Calculated properties

compound & symmetry & case & method & remark & top optical phonon [cm⁻¹] \\
\hline
rhombohedral Cd₂Sn₃S₃Se₂ & R3̄m, No. 166 & - & MACE-MPA-0 (machine-learned potential) & without LO-TO splitting & 206 \\
monoclinic TaF₃Br & C2/m, No. 12 & - & rVV10 & without LO-TO splitting & 633 \\
rhombohedral SbTlF₆ & R3̄, No. 148 & - & PET-MAD-S 1.6 (machine-learned potential) & without LO-TO splitting & 637 \\
tetragonal Sr₂Pd₄Si₃ (strontium palladium silicide) & I4̄m2, No. 119 & - & PET-OMat-S (machine-learned potential) & without LO-TO splitting & 354 \\
monoclinic C₂H₁₂Ga₂N₂ & P2₁/c, No. 14 & - & r2SCAN+D3(BJ) & without LO-TO splitting & 3450 \\
tetragonal K₂CdH₄ (potassium cadmium hydride) & I4/mmm, No. 139 & on the lattice of K2MgH4 & DFT (PBEsol) & without LO-TO splitting & 1234 \\
orthorhombic Hf₃MoCo₂Ge₃ (hafnium molybdenum cobalt germanide) & Amm2, No. 38 & - & HSE06 hybrid DFT & without LO-TO splitting & 296 \\
trigonal Li-Lu-Bi compound Li₃LuBi₂ & P3̄m1, No. 164 & - & SevenNet-0 (machine-learned potential) & without LO-TO splitting & 303 \\
rhombohedral Ru₂HfVN₄ (ruthenium hafnium vanadium nitride) & R3m, No. 160 & - & PET-OMat-S (machine-learned potential) & without LO-TO splitting & 638 \\
V6NiGe & Pm-3 & - & SevenNet-l3i5 (machine-learned potential) & without LO-TO splitting & 288 \\
tetragonal KGaGeO₄ & I4̄, No. 82 & - & PBEsol+D3(BJ) & without LO-TO splitting & 795 \\
Ta2Mo5 & C2/m & - & DFT (PBEsol) & without LO-TO splitting & 264 \\